SiClCH₂CHCH₂(ads) → SiCH₂CHCH₂(ads) + Cl(ads) on CoSi₂(110) with mixed Co/Si termination was studied in r2SCAN+rVV10//rev-vdW-DF2 (remark: the same calculation in rev-vdW-DF2 missed its lab check; the surface itself rearranges), where its activation barrier from the adsorbed reactant equals 0.68 eV. Within RPBE//rev-vdW-DF2, the reaction Ru(PhEt)(chd)* → Ru(cyclo[CH2CHCHCHCHCH])(PhEt)* + H* on Ru(10-15) precovered with 5.9 CO per nm² (1.69 nm² cell, PhEt: ethylbenzene, chd: 1,3-cyclohexadiene) (remark: a bond is so stretched that an adsorbate may be little more than its pieces; an adsorbate's ring lies on the surface, and has nearly left its metal; the reactant is unbound in this method, so this means little) is found to have an activation barrier from the adsorbed reactant of 0.67 eV. the reaction HI* → H* + I* on Si-terminated PtSi(011) (axes b < a < c) precovered with 6.3 I per nm² (A = 1.58 nm²) was studied in optB88-vdW//rev-vdW-DF2 (remark: the same calculation in rev-vdW-DF2 missed its lab check on clean surfaces' barriers; the surface itself rearranges), where its activation barrier from the adsorbed reactant equals 0.94 eV, its reverse activation barrier from the separately adsorbed products equals 0.86 eV and its energy of the transition state relative to the gas-phase reactant equals 0.63 eV. the reaction Ti(N(CH3)2)2Cl2* → Ti(N(CH3)2)2Cl* + Cl* on Al-terminated γ-TiAl(110) precovered with 6.6 H per nm² (A = 1.37 nm²) was studied in rev-vdW-DF2 (remark: this method missed its lab check on clean surfaces' barriers; the layer rearranges into a lower form than its reference; counts from the reactant's rearranged layer), where its activation barrier from the adsorbed reactant equals 0.57 eV. Within optB88-vdW//rev-vdW-DF2, the splitting of surface-bound Si₂H₆ into adsorbed SiH₃SiH₂ and one hydrogen adatom on the silicon-terminated (101̄2) face of NbSi₂ precovered with 16.3 fluorine atoms per square nanometer (A = 1.53 nm²) (remark: the same calculation in rev-vdW-DF2 missed its lab check on clean surfaces' barriers; the surface itself rearranges; it may split as it lands; the layer has a lower arrangement that the search missed; the layer rearranges into a higher form than its reference, and a lower one may exist; may include a further rebuilding of the surface) is found to have an activation barrier from the adsorbed reactant of 1.72 eV. Within rev-vdW-DF2, the reaction Rh(CH2CHCH2)(CO)* → Rh(CH2CHCH2)* + CO* on Si-terminated MnP-type RhSi(011) (axes b < a < c) precovered with 6.3 Cl per nm² (A = 1.58 nm²) (remark: this method missed its lab check on clean surfaces' barriers; the barrier may be far too high, as the path may not begin at the reactant's lowest pose) is found to have an activation barrier from the adsorbed reactant of 1.00 eV and a reverse activation barrier from the separately adsorbed products of 1.12 eV. Within RPBE//rev-vdW-DF2, the reaction Rh(C2H4)2(Cp)* → Rh(C2H4)2* + (Cp)* on Rh(211) precovered with 7.9 NH per nm² (A = 1.78 nm²) (remark: the reactant is unbound in this method, so this means little) is found to have an activation barrier from the adsorbed reactant of 2.94 eV. the reaction Rh(PF3)* → Rh* + PF3* on Al/Rh-terminated RhAl(110) precovered with 11.9 Al per nm² (A = 1.01 nm²) was studied in optB88-vdW//rev-vdW-DF2 (remark: the same calculation in rev-vdW-DF2 missed its lab check on clean surfaces' barriers), where its activation barrier from the adsorbed reactant equals 0.63 eV, its reverse activation barrier from the separately adsorbed products equals 0.19 eV and its energy of the transition state less that on the clean surface, both relative to the gas equals -2.43 eV.